Computed values

WP2 (tungsten diphosphide) (No. 12), r²SCAN geometry, b < c < a setting by HSE06 + Boltzmann transport with a constant mean free path (remark: the same calculation in r2SCAN missed its lab check; so anisotropic that a polycrystal's value can lie far from the mean) => effective carrier density derived from the magnitude of the averaged Hall coefficient at 295 K 1.60 ×10²² cm⁻³, μ_H(295 K) per nm of mean free path 1.01 cm²/Vs